When the gas-phase electron-impact dissociative ionization e + POBr₃ → POBr₂⁺ + Br + 2e is calculated with PBE0-D3(BJ)//ωB97X-D3(BJ) (remark: not checked against measurements), the thermodynamic threshold (T = 0 K) is 11.50 eV.
When the gas-phase ion-pair formation e⁻ + PO2H → PO2⁻ + H⁺ + e⁻ is calculated with PBE0-D3(BJ)//ωB97X-D3(BJ) (remark: not checked against measurements), the thermodynamic threshold (T = 0 K) is 13.71 eV.
We ran CCSD(T)//ωB97X-D3(BJ) on the TaF⁻ + OH channel of dissociative attachment to TaF(OH) in the gas phase (remark: not checked against measurements; a ground state's spin is unsure) and found that its thermodynamic threshold (T = 0 K) is 4.82 eV.
We ran ωB97M-V//ωB97X-D3(BJ) on the gas-phase dissociative ionization e⁻ + AlHEt → AlH⁺ + C2H5 + 2 e⁻ (remark: not checked against measurements) and found that its thermodynamic threshold (T = 0 K) is 9.79 eV.
We ran B2GP-PLYP-D3(BJ)//ωB97X-D3(BJ) on the gas-phase dissociative electron attachment e⁻ + SnCl(OH)3 → SnCl(OH)2⁻ + OH (remark: not checked against measurements) and found that its thermodynamic threshold (T = 0 K) is 0.19 eV.
When the gas-phase electron-impact dissociative ionization e + H₂Se → SeH⁺ + H + 2e is calculated with CCSD(T)//ωB97X-D3(BJ) (remark: not checked against measurements), the thermodynamic threshold (T = 0 K) is 13.04 eV.
We ran PBE0-D3(BJ)//ωB97X-D3(BJ) on the gas-phase dissociative ionization e⁻ + Hf(SiMe3)Cl3 → HfCl3⁺ + SiMe3 + 2 e⁻ (remark: not checked against measurements) and found that its thermodynamic threshold (T = 0 K) is 10.40 eV.
When the gas-phase dissociative ionization e⁻ + IrF → Ir⁺ + F + 2 e⁻ is calculated with CCSD(T)//ωB97X-D3(BJ) (remark: not checked against measurements; includes a large, rough spin-orbit shift; a ground state's spin is unsure), the thermodynamic threshold (T = 0 K) is 12.69 eV.
We ran PBE0-D3(BJ)//ωB97X-D3(BJ) on the gas-phase dissociative electron attachment e⁻ + Sn(CH2tBu)Cl3 → SnCl3⁻ + CH2tBu (remark: not checked against measurements) and found that its thermodynamic threshold (T = 0 K) is -1.21 eV.
When dissociative electron attachment to gas-phase GeCl₃(NSi₂H₆) forming NSi₂H₆⁻ and GeCl₃ is calculated with B2GP-PLYP-D3(BJ)//ωB97X-D3(BJ) (remark: not checked against measurements), the thermodynamic threshold (T = 0 K) is 1.04 eV.
We ran B2GP-PLYP-D3(BJ)//ωB97X-D3(BJ) on the gas-phase DEA reaction PHF₂ + e⁻ → PHF + F⁻ (remark: not checked against measurements) and found that its thermodynamic threshold (T = 0 K) is 1.76 eV.
We ran ωB97M-V//ωB97X-D3(BJ) on dissociative electron attachment to gas-phase RhI(CO)₃ yielding Rh(CO)₃⁻ + I (remark: not checked against measurements) and found that its thermodynamic threshold (T = 0 K) is 0.52 eV.
When the gas-phase dissociative electron attachment e⁻ + MoCl2(NMe2) → MoCl2 + NMe2⁻ is calculated with r²SCAN-D4//ωB97X-D3(BJ) (remark: not checked against measurements), the thermodynamic threshold (T = 0 K) is 2.88 eV.
We ran ωB97M-V//ωB97X-D3(BJ) on the gas-phase electron-impact dissociative ionization ZrF₄(CO) + e⁻ → CO⁺ + ZrF₄ + 2e⁻ (remark: not checked against measurements) and found that its thermodynamic threshold (T = 0 K) is 14.49 eV.
When the gas-phase dissociative ionization e⁻ + GaCl3(C2H4) → GaCl3 + C2H4⁺ + 2 e⁻ is calculated with PBE0-D3(BJ)//ωB97X-D3(BJ) (remark: not checked against measurements), the thermodynamic threshold (T = 0 K) is 10.69 eV.
When the gas-phase electron-impact dissociative ionization e + NH₂Cl → NHCl⁺ + H + 2e is calculated with PBE0-D3(BJ)//ωB97X-D3(BJ) (remark: not checked against measurements; a ground state's spin is unsure), the thermodynamic threshold (T = 0 K) is 14.11 eV.
When the gas-phase dissociative ionization e⁻ + LaEtCl2 → LaCl2⁺ + C2H5 + 2 e⁻ is calculated with PBE0-D3(BJ)//ωB97X-D3(BJ) (remark: not checked against measurements), the thermodynamic threshold (T = 0 K) is 8.57 eV.
We ran ωB97M-V//ωB97X-D3(BJ) on the GaCl₂⁻ + OH channel of dissociative attachment to GaCl₂(OH) in the gas phase (remark: not checked against measurements) and found that its thermodynamic threshold (T = 0 K) is 1.07 eV.
We ran PBE0-D3(BJ)//ωB97X-D3(BJ) on the gas-phase dissociative electron attachment e⁻ + PhNMe2 → Ph⁻ + NMe2 (parent molecule: N,N-dimethylaniline) (remark: not checked against measurements) and found that its thermodynamic threshold (T = 0 K) is 2.99 eV.
When dissociative electron attachment to gas-phase HfH₃Cl yielding HfH₂Cl⁻ + H is calculated with ωB97M-V//ωB97X-D3(BJ) (remark: not checked against measurements; spin-contaminated), the thermodynamic threshold (T = 0 K) is 2.58 eV.
We ran r²SCAN-D4//ωB97X-D3(BJ) on the gas-phase dissociative electron attachment e⁻ + BMe2(O2CH) → BMe2⁻ + O2CH (remark: not checked against measurements) and found that its thermodynamic threshold (T = 0 K) is 5.39 eV.
We ran PBE0-D3(BJ)//ωB97X-D3(BJ) on the dissociative (e,2e) reaction of gas-phase InCl₃(AsH₃) leading to neutral InCl₂(AsH₃) and the Cl⁺ ion (remark: not checked against measurements) and found that its thermodynamic threshold (T = 0 K) is 16.80 eV.
When the gas-phase DEA reaction Si(CF₃)F + e⁻ → Si(CF₃) + F⁻ is calculated with ωB97M-V//ωB97X-D3(BJ) (remark: not checked against measurements), the thermodynamic threshold (T = 0 K) is 2.99 eV.
When the gas-phase ion-pair formation e⁻ + GaMe2(NC4H8) → GaMe2⁻ + NC4H8⁺ (rearranged) + e⁻ (ligand: pyrrolidino) is calculated with PBE0-D3(BJ)//ωB97X-D3(BJ) (remark: not checked against measurements), the thermodynamic threshold (T = 0 K) is 7.62 eV.